{"formula": "beta-Ga2O3", "sg": "C2/m", "case": "N on O's site next to Sn on Ga's site, in its lowest form at each charge", "xc": "DFT-r2SCAN", "remark": "the supercell may bias an open shell's anisotropy; not checked against measurements", "lowest diagonal component of the elastic dipole tensor in its principal axes, for charge state +1 and a Fermi level at the valence band edge (positive if it swells the crystal) [eV]": 6.5, "middle eigenvalue of the elastic dipole tensor, charge state +1, E_F at the valence band maximum (positive for lattice expansion) [eV]": 9.3, "highest elastic dipole principal value for the defect with charge +1, Fermi level at the top of the valence band (expansion positive) [eV]": 12.0}
{"formula": "monoclinic HfO2", "sg": "P2_1/c, #14", "case": "(Si_Hf + W_Hf) complex, ground-state configuration in each charge state", "xc": "DD-r²SCAN", "remark": "the supercell may bias an open shell's anisotropy; not checked against measurements", "lowest diagonal component of the elastic dipole tensor in its principal axes, for charge state +1 and a Fermi level at the valence band edge (positive if it swells the crystal) [eV]": -22.6, "middle eigenvalue of the elastic dipole tensor, charge state +1, E_F at the valence band maximum (positive for lattice expansion) [eV]": -3.8, "highest elastic dipole principal value for the defect with charge +1, Fermi level at the top of the valence band (expansion positive) [eV]": -2.0}
{"formula": "quartz (SiO2)", "sg": "P3_221, #154", "case": "(Hf_Si + Cu_i) complex, ground-state configuration in each charge state", "xc": "DFT-HSE06", "remark": "not checked against measurements", "lowest diagonal component of the elastic dipole tensor in its principal axes, for charge state +1 and a Fermi level at the valence band edge (positive if it swells the crystal) [eV]": 1.1, "middle eigenvalue of the elastic dipole tensor, charge state +1, E_F at the valence band maximum (positive for lattice expansion) [eV]": 4.0, "highest elastic dipole principal value for the defect with charge +1, Fermi level at the top of the valence band (expansion positive) [eV]": 11.3}
{"formula": "CuAu-type InGaAs2", "case": "Pt_i, ordered phase of the alloy, lowest-energy point on the hopping path", "xc": "DD-r²SCAN", "remark": "a rival form or path lies close; not checked against measurements", "minimum principal component of the elastic dipole tensor for q = 0 (positive = expansive) [eV]": 6.0, "P_2 (q = 0), elastic dipole tensor eigenvalue with P_1 ≤ P_2 ≤ P_3 (positive for expansion) [eV]": 7.8, "largest eigenvalue of the defect force-dipole tensor at charge 0 (positive when the defect expands the lattice) [eV]": 10.2}
{"formula": "wurtzite GaN", "sg": "P6_3mc, #186", "case": "(Be_Ga + P_N) complex, ground-state configuration in each charge state", "xc": "DFT-r2SCAN", "remark": "not checked against measurements", "lowest diagonal component of the elastic dipole tensor in its principal axes, for charge state -1 and a Fermi level at the valence band edge (positive if it swells the crystal) [eV]": 5.9, "middle eigenvalue of the elastic dipole tensor, charge state -1, E_F at the valence band maximum (positive for lattice expansion) [eV]": 8.3, "highest elastic dipole principal value for the defect with charge -1, Fermi level at the top of the valence band (expansion positive) [eV]": 11.0}
{"formula": "diamond-cubic Ge", "sg": "Fd-3m, #227", "case": "Ir_Ge, ground-state configuration in each charge state", "xc": "DFT-r2SCAN", "minimum principal component of the elastic dipole tensor for q = 0 (positive = expansive) [eV]": -4.0, "P_2 (q = 0), elastic dipole tensor eigenvalue with P_1 ≤ P_2 ≤ P_3 (positive for expansion) [eV]": -3.1, "largest eigenvalue of the defect force-dipole tensor at charge 0 (positive when the defect expands the lattice) [eV]": 3.4}
{"formula": "3C-SiC", "sg": "F-43m", "case": "C on Si's site next to N on C's site, in its lowest form at each charge", "xc": "DD-r²SCAN", "remark": "not checked against measurements", "minimum principal component of the elastic dipole tensor for q = 0 (positive = expansive) [eV]": -20.7, "P_2 (q = 0), elastic dipole tensor eigenvalue with P_1 ≤ P_2 ≤ P_3 (positive for expansion) [eV]": -20.7, "largest eigenvalue of the defect force-dipole tensor at charge 0 (positive when the defect expands the lattice) [eV]": 7.8}
{"formula": "zinc-blende GaAs", "sg": "F-43m", "case": "Se on As's site next to a vacancy of Ga, in its lowest form at each charge", "xc": "DFT-r2SCAN", "lowest diagonal component of the elastic dipole tensor in its principal axes, for charge state -1 and a Fermi level at the valence band edge (positive if it swells the crystal) [eV]": -9.9, "middle eigenvalue of the elastic dipole tensor, charge state -1, E_F at the valence band maximum (positive for lattice expansion) [eV]": -4.1, "highest elastic dipole principal value for the defect with charge -1, Fermi level at the top of the valence band (expansion positive) [eV]": -2.8}
{"formula": "monoclinic ZrO2", "case": "(Cl_O + Nb_Zr) complex, ground-state configuration in each charge state", "xc": "DFT-r2SCAN", "remark": "the supercell may bias an open shell's anisotropy; not checked against measurements", "minimum principal component of the elastic dipole tensor for q = 0 (positive = expansive) [eV]": -2.7, "P_2 (q = 0), elastic dipole tensor eigenvalue with P_1 ≤ P_2 ≤ P_3 (positive for expansion) [eV]": 3.6, "largest eigenvalue of the defect force-dipole tensor at charge 0 (positive when the defect expands the lattice) [eV]": 17.6}
{"formula": "α-Al2O3", "case": "(F_O + Hf_Al) complex, ground-state configuration in each charge state", "xc": "DFT-r2SCAN", "remark": "the supercell may bias an open shell's anisotropy; not checked against measurements", "lowest diagonal component of the elastic dipole tensor in its principal axes, for charge state -1 and a Fermi level at the valence band edge (positive if it swells the crystal) [eV]": 13.8, "middle eigenvalue of the elastic dipole tensor, charge state -1, E_F at the valence band maximum (positive for lattice expansion) [eV]": 25.0, "highest elastic dipole principal value for the defect with charge -1, Fermi level at the top of the valence band (expansion positive) [eV]": 34.2}
{"formula": "B1 MgO", "case": "(Ga_Mg + N_O) complex, ground-state configuration in each charge state", "xc": "DFT-HSE06", "remark": "not checked against measurements", "minimum principal component of the elastic dipole tensor for q = 0 (positive = expansive) [eV]": 0.6, "P_2 (q = 0), elastic dipole tensor eigenvalue with P_1 ≤ P_2 ≤ P_3 (positive for expansion) [eV]": 2.5, "largest eigenvalue of the defect force-dipole tensor at charge 0 (positive when the defect expands the lattice) [eV]": 2.5}